Simulation summary

tetragonal YSi2 (001) contact on CuAlTe2 (001) by r2SCAN+rVV10 with HSE06 band edges (remark: this method failed a lab check: a barrier's change between two metals on one substrate) → Schottky barrier height for electrons 1.33 eV, Schottky barrier height for holes 0.782 eV
Ho/InAs (110) by r2SCAN with HSE06 band edges (remark: this method failed a lab check: a barrier's change between two contacts on one III–V crystal; this method failed a lab check: a barrier's change between two nitrides or other such compounds on Si or Ge; 4f levels left out) → Schottky barrier height for electrons -0.616 eV, Schottky barrier height for holes 0.865 eV